DFT results

- Hg₃SeTe₂(010) surface (Imm2, no. 44), 13.6 Å thick: vdW-DF2 E_vac − E_CBM 5.11 eV